First-principles data

Task: estimate the PBEsol+D3 result for Cs2SnI6 [Fm-3m].
Answer: calculated energy gap 0.00 eV

Task: estimate the DFT (PBEsol) result for tetragonal La2CaTe4 [I-42d] (remark: doubtful).
Answer: hole effective mass mh* harmonically averaged over directions 0.589 mₑ

Q: What does EAM (force field) give for rhombohedral AlCu2Ni [R3m] (remark: doubtful: it relaxed to a cell whose proportions differ from the given one's by over 8%; without LO-TO splitting)?
A: The highest phonon wavenumber at q = 0 (without LO–TO splitting) is 285 cm-1.

Task: estimate the DFT (PBE) result for rhombohedral SnPb6S7 [R-3m] (at 1.5 GPa).
Answer: cell parameter a 4.194 Å, c-axis length 71.92 Å, D_calc 7.212 g/cm3, average nearest-neighbor distance 2.960 Å, shortest center-to-vertex distance in the Pb coordination polyhedron 2.972 Å and distance from Pb to its farthest first-shell neighbor 2.980 Å

Q: What does DFT (PBE) give for cubic double perovskite Pb2ScSbO6?
A: The Voigt–Reuss–Hill shear modulus is 68.09 GPa, the Young's modulus (Voigt–Reuss–Hill average) is 175.6 GPa, the elastic constant C11 is 244.9 GPa, the elastic constant C12 is 86.05 GPa and the elastic constant C44 is 61.43 GPa.

Q: What does PET-OMat-S (machine-learned potential) give for rhombohedral Ni2CoFe [R3m]?
A: The mean atomic volume is 11.2 Å³ per atom.

Q: What does hybrid DFT (HSE06) give for trigonal GaAl5P6 [P31m]?
A: The calculated energy gap is 2.46 eV.

In experiments on Fe3C (Pnma), the formation enthalpy is 25.1 kJ/mol (298 K).
Task: estimate the DFT (r2SCAN) result for cementite (iron carbide).
Answer: ΔEf 0.13 eV atom⁻¹

Q: What does GFN1-xTB (tight binding) give for monoclinic AlGa3N4 [Pm] (-1.2% [010] uniaxial strain)?
A: The strain energy is 0.834 meV atom⁻¹ and the stress along the uniaxial loading direction (positive for tension) is -1.737 GPa.

Q: What does DFT (PBE) give for HgZn4S5 [R3m] (+3.6% shear strain between [0001] and [11-20])?
A: The CBM effective mass is 0.14 mₑ.

Experiment gives InBr (Cmcm) a melting point of 548 K.
Task: estimate the DFT (r2SCAN) result for InBr [Cmcm].
Answer: Tm 441.5 K

Task: estimate the DFT (PBEsol) result for rhombohedral MoHfLi2O6 [R3] (-1% [0001] uniaxial strain).
Answer: cell parameter a 5.163 Å, c-axis length 13.63 Å, D_calc 6.087 g/cm3, average nearest-neighbor distance 1.940 Å, shortest center-to-vertex distance in the O coordination polyhedron 1.843 Å and distance from O to its farthest first-shell neighbor 2.172 Å